Computed values

According to rev-vdW-DF2, an adsorbed CN layer on ZrAl3(110) (D0₂₃ structure, Al-terminated) (simulation cell of 1.47 nm² in the surface plane) (remark: the surface itself rearranges; may be far too high, as forms that rebuild the surface were set aside) has a WF at 9.5 per nm² of 4.71 eV.

According to r²SCAN+rVV10, N-covered Nb(110) at a coverage of 1.1 N atoms/nm², starting from the clean surface (lateral cell area of 0.92 nm²) (remark: this method missed its lab check on level shifts) has a work function of 4.63 eV and a Δφ vs. the unmodified surface of -0.06 eV.

According to r²SCAN+rVV10, initially bare Rh(100), after adsorbing 13.9 H per nm² (1.15 nm² cell) (remark: its electronic state is in doubt; r2SCAN+rVV10's magnetism here may be an artefact; this method missed its lab check on level shifts) has a work function of 5.82 eV and a Δφ vs. the unmodified surface of 0.61 eV.